{"formula": "NiCo5Sc2B4", "sg": "Cmmm", "xc": "HSE", "remark": "doubtful: the cell and its end members may not have kept one structure", "energy of mixing from ScCo3B2 and ScNi3B2 in the P6/mmm structure [meV/atom]": 6.603}